Computed values

SevenNet-0 (machine-learned potential) run on As₂ZrO₅ in Cmc2₁ (remark: without LO-TO splitting) finished: highest-frequency Γ mode without LO–TO splitting = 726 cm^-1
hybrid DFT (HSE06) run on Ca2PdH4 in I4/mmm (remark: without LO-TO splitting) finished: highest-frequency Γ mode without LO–TO splitting = 1814 cm^-1
TM run on AuCu4Sb in F-43m finished: density of electronic states g(E) within roughly 0.2 eV on either side of the Fermi level = 0.220 states/eV per atom
AK13 run on KAlSi in P-6m2 (remark: doubtful) finished: mean clamped-ion dielectric constant = 9.746, isotropically averaged refractive index n(λ → ∞) = 3.122
r²SCAN+rVV10 run on Bi₂Ni in C2/m, at 1.5 GPa finished: theoretical band gap = 0.00 eV
hybrid DFT (HSE06) run on PdIrTi₄ in P4/mmm finished: bulk modulus B0 = 172 GPa
DFT-PBEsol run on ordered Mg₀.₅Zn₀.₅SiSb₀.₅P₁.₅ in P1 finished: harmonic average of the effective mass of holes over crystal directions = 0.253 mₑ, isotropic shear modulus μ (Hill approximation) = 35.82 GPa, isotropic Young's modulus in the Voigt–Reuss–Hill (VRH) scheme = 92.11 GPa, max. Γ phonon freq. (computed cell) = 464.5 cm^-1, mixing enthalpy with respect to I-4 MgZnSi₂P₄ and I-4 MgZnSi₂Sb₄ = 31.07 meV/atom, isotropic Poisson ratio (VRH) = 0.286
LDA+U+SOC run on SnNi₄La in Cmmm finished: density of electronic states g(E) within roughly 0.2 eV on either side of the Fermi level = 0.749 states/eV per atom
GFN1-xTB (tight binding) run on Sn2SiGe2 in R3m finished: mean atomic volume = 27.0 Å3/atom
GW (G0W0@HSE06) run on Rb₂SeSO₅ in P1 finished: theoretical minimum direct band gap = 7.422 eV
hybrid DFT (HSE06) run on Cu2La2Sb2N in I4/mmm (remark: without LO-TO splitting) finished: highest-frequency Γ mode without LO–TO splitting = 566 cm^-1
MS-B86bl run on GaIr₂Ti in Fm-3m finished: formation enthalpy = -0.71 eV per atom
HISS run on VHf₂S₂Se₃Te in Cm finished: theoretical band gap = 0.00 eV
DFT (r2SCAN) run on VAu₃Se₄ in P-43m, -0.75% isotropic strain within the (110) plane finished: lowest zone-centre optic mode frequency (negative when imaginary) = 24.51 cm^-1
DFT (r2SCAN) run on NaIrSe2 in R3m finished: theoretical density = 7.424 g/cc, mean nearest-neighbour distance = 2.650 angstrom, a-axis length = 3.805 angstrom, unit-cell parameter c = 19.96 angstrom, mean bond length between the Se site and its 3 nearest neighbours = 2.524 angstrom
rVV10 run on Cu₂Se in C2/m (remark: without LO-TO splitting) finished: highest-frequency Γ mode without LO–TO splitting = 218 cm^-1
AM05 run on MoAu2Cu in P4/mmm finished: mean atomic volume = 14.9 Å3/atom
DFT (r2SCAN) run on HfRh2Co in P4/mmm finished: lowest zone-centre optic mode frequency (negative when imaginary) = 131.8 cm^-1
DFT (r2SCAN) run on ordered Cd₀.₂Zn₀.₈Se in I-4m2 finished: lowest zone-centre optic mode frequency (negative when imaginary) = 41.46 cm^-1
hybrid DFT (HSE06) run on Mg₃Pd₂ in P-3m1 finished: bulk modulus B0 = 71 GPa
bond-order (force field) run on ordered Cd₀.₇₅Zn₀.₂₅Te in Amm2 finished: lowest zone-centre optic mode frequency (negative when imaginary) = 49.28 cm^-1
SOGGA run on CaAg4P2 in Cmmm finished: density of electronic states g(E) within roughly 0.2 eV on either side of the Fermi level = 0.243 states/eV per atom
PET-OMAD-S (machine-learned potential) run on Zn₃Cd₃S₅Se in P3m1 (remark: without LO-TO splitting) finished: highest-frequency Γ mode without LO–TO splitting = 336 cm^-1
PET-OMat-S (machine-learned potential) run on MoTi₄Nb in P3m1 finished: isotropic shear modulus μ (Hill approximation) = 15.69 GPa, isotropic Young's modulus in the Voigt–Reuss–Hill (VRH) scheme = 45.25 GPa, stiffness matrix element C11 = 151.5 GPa, stiffness matrix element C12 = 136.8 GPa, stiffness matrix element C13 = 106.1 GPa, stiffness matrix element C33 = 176.7 GPa